Calculated properties

Compound, Space group, System, Method, Result
L12 Pt3Ga, Pm-3m, -, LAK, DOS within ~0.2 eV of E_F 0.694 states/eV per atom; avg. Fermi velocity v_F 3.559 10⁵ m/s
BaSrNb2O6, Fm-3m, +0.5% (001) biaxial strain, GGA-PBE, DOS within ~0.2 eV of E_F 0.241 states/eV per atom
Ag2PdPbO4, I-4m2, at 1.5 gigapascals, GGA-PBEsol, DOS within ~0.2 eV of E_F 0.439 states/eV per atom
Si4CSn3, Pm, +2.4% uniaxial strain along [100], DFT-LDA, DOS within ~0.2 eV of E_F 0.233 states/eV per atom